## Fe2Pt3Ni in P4/mmm, no. 123
HSE06 results
D(E) averaged from about 0.2 eV below to about 0.2 eV above E_F: 0.406 states/eV per atom
spin polarization ratio near the Fermi energy: -47.75 %
maximum local spin moment: 3.457 μ_B